First-principles data

Formula & Space group & System & Method & Atomic volume [Å³ per atom] \\
\hline
Cu2Ag7 & P-31m & at 12 GPa & MACE-MPA-0 (machine-learned potential) & 15.2 \\